First-principles data

PET-OMat-S (machine-learned potential) predicts that Fe$_2$Co$_9$Cu (P4/mmm, tetragonal) (remark: without LO-TO splitting) has a maximum zone-center phonon frequency (no LO-TO splitting) of 271 1/cm.
HSE06 gives Ta$_4$V$_5$ (P$\bar{3}$m1, trigonal) (remark: doubtful: it relaxed to a cell whose proportions differ from the given one's by over 8%; without LO-TO splitting) a maximum zone-center phonon frequency (no LO-TO splitting) of 275 1/cm.
MACE-MPA-0+D3(BJ) (machine-learned potential) gives BaPbHgO2Cl2 (Cm) (remark: without LO-TO splitting) a maximum zone-center phonon frequency (no LO-TO splitting) of 548 1/cm.
PBEsol predicts that La$_2$Hf$_2$O$_7$ (P2$_1$, monoclinic) (remark: without LO-TO splitting) has a maximum zone-center phonon frequency (no LO-TO splitting) of 769 1/cm. Measurements on La2Hf2O7 (pyrochlore, Fd-3m) find a highest zone-centre phonon of 755 cm⁻¹ (powder, highest Raman-active mode, F2g, Raman spectroscopy).
PET-MAD-S 1.6 (machine-learned potential) gives Zn4Cu3 (I4/mmm) (remark: without LO-TO splitting) a maximum zone-center phonon frequency (no LO-TO splitting) of 210 1/cm.
N12 predicts that LiSr$_2$CuO$_4$ (P4/mmm, tetragonal) (remark: without LO-TO splitting) has a maximum zone-center phonon frequency (no LO-TO splitting) of 584 1/cm.
PET-OMat-S (machine-learned potential) predicts that SrAu2B2 (Fddd) (remark: doubtful: it relaxed to a cell whose proportions differ from the given one's by over 8%; without LO-TO splitting) has a maximum zone-center phonon frequency (no LO-TO splitting) of 494 1/cm.
PBEsol predicts that Ta2Cd (Fmmm) (remark: without LO-TO splitting) has a maximum zone-center phonon frequency (no LO-TO splitting) of 174 1/cm.
PBEsol predicts that Ba$_2$CaTcO$_6$ (I4/m, tetragonal) (remark: without LO-TO splitting) has a maximum zone-center phonon frequency (no LO-TO splitting) of 782 1/cm.
PBEsol predicts that CsBaH3 (Pm-3m) (remark: without LO-TO splitting) has a maximum zone-center phonon frequency (no LO-TO splitting) of 982 1/cm.
r2SCAN predicts that Sr$_2$Pd$_3$ZnGa$_4$ (P$\bar{4}$m2, tetragonal) (remark: without LO-TO splitting) has a maximum zone-center phonon frequency (no LO-TO splitting) of 192 1/cm.
PET-OMat-S (machine-learned potential) predicts that Mg2Pt2Ga3 (C2/m) (remark: without LO-TO splitting) has a maximum zone-center phonon frequency (no LO-TO splitting) of 263 1/cm.
r2SCAN gives Ga$_2$PAs (Cm, monoclinic) (remark: without LO-TO splitting) a maximum zone-center phonon frequency (no LO-TO splitting) of 369 1/cm.
PBEsol predicts that SrMg$_3$SnN$_4$ (Cm, monoclinic) (remark: without LO-TO splitting) has a maximum zone-center phonon frequency (no LO-TO splitting) of 698 1/cm.
PET-OMat-S (machine-learned potential) predicts that Nb6CrOsRu4 (Immm) (remark: without LO-TO splitting) has a maximum zone-center phonon frequency (no LO-TO splitting) of 234 1/cm.
PBEsol gives Mn$_3$CuPtNi$_7$ (Pmmm, orthorhombic) (remark: without LO-TO splitting) a maximum zone-center phonon frequency (no LO-TO splitting) of 291 1/cm.
PBEsol predicts that Zr$_4$CuIn$_3$ (P4/mmm, tetragonal) (remark: without LO-TO splitting) has a maximum zone-center phonon frequency (no LO-TO splitting) of 194 1/cm.
PET-OMAD-S (machine-learned potential) gives CsAlTe$_2$ (Ama2, orthorhombic) (remark: without LO-TO splitting) a maximum zone-center phonon frequency (no LO-TO splitting) of 358 1/cm.
r2SCAN gives NbVO4 (Pmn21) (remark: without LO-TO splitting) a maximum zone-center phonon frequency (no LO-TO splitting) of 762 1/cm.
MACE-MPA-0 (machine-learned potential) predicts that LaScO$_3$ (P3m1, trigonal) (remark: without LO-TO splitting) has a maximum zone-center phonon frequency (no LO-TO splitting) of 560 1/cm.
MACE-MPA-0 (machine-learned potential) predicts that Y$_3$Sc$_3$Ta$_2$O$_{14}$ (C2, monoclinic) (remark: without LO-TO splitting) has a maximum zone-center phonon frequency (no LO-TO splitting) of 896 1/cm.
PET-MAD-S 1.6 (machine-learned potential) gives Pb$_3$SSe$_2$ (P$\bar{3}$m1, trigonal) (+1.5% biaxial strain in the (0001) plane) (remark: without LO-TO splitting) a maximum zone-center phonon frequency (no LO-TO splitting) of 190 1/cm.
PET-OMat-S (machine-learned potential) gives AsNiO$_3$ (Pnma, orthorhombic) (remark: not the ground state; without LO-TO splitting) a maximum zone-center phonon frequency (no LO-TO splitting) of 676 1/cm.
r2SCAN gives TaFe$_2$Al (P4/mmm, tetragonal) (remark: without LO-TO splitting) a maximum zone-center phonon frequency (no LO-TO splitting) of 391 1/cm.
r2SCAN predicts that HgPb2SnS4 (C2/m) (remark: without LO-TO splitting) has a maximum zone-center phonon frequency (no LO-TO splitting) of 237 1/cm.
PET-OMat-S (machine-learned potential) gives Mo2Cu3Ni3 (P-6m2) (remark: without LO-TO splitting) a maximum zone-center phonon frequency (no LO-TO splitting) of 255 1/cm.
r²SCAN+D3(BJ) gives C$_3$H$_5$AuFAs (P2$_1$/m, monoclinic) (remark: without LO-TO splitting) a maximum zone-center phonon frequency (no LO-TO splitting) of 3207 1/cm.
PET-OMat-S (machine-learned potential) gives Rh$_4$AuPb$_3$ (P4/mmm, tetragonal) (remark: without LO-TO splitting) a maximum zone-center phonon frequency (no LO-TO splitting) of 148 1/cm.
PET-OMAD-S (machine-learned potential) predicts that Cu$_2$HgSnS$_3$Se (Cm, monoclinic) (remark: without LO-TO splitting) has a maximum zone-center phonon frequency (no LO-TO splitting) of 321 1/cm.
SevenNet-l3i5 (machine-learned potential) gives Fe2NiRhGe8 (Immm) (remark: without LO-TO splitting) a maximum zone-center phonon frequency (no LO-TO splitting) of 314 1/cm.
LDA gives CaO$_4$ (P2/m, monoclinic) (remark: without LO-TO splitting) a maximum zone-center phonon frequency (no LO-TO splitting) of 1412 1/cm.
PBEsol predicts that a sheet of ZrS2 (remark: without LO-TO splitting) has a maximum zone-center phonon frequency (no LO-TO splitting) of 342 1/cm.